Calculated properties

bare tungsten(110), reaction [C4H7O]* + HfCl4 → Cl* + [C4H7O]HfCl3* at a full inhibitor layer of butanoic acid (bound by nPrCOOH → C4H7O* + O* + ½ H2; 4.0 per nm²), simulation cell cross-section 1.48 nm² by r2SCAN+rVV10 → q_B(reacting W, TS) from Bader charge analysis 0.78 e, q_B(reacting O, TS) from Bader charge analysis -1.16 e, q_B(reacting Hf, TS) from Bader charge analysis 2.42 e, q_B(reacting Cl, TS) from Bader charge analysis -0.56 e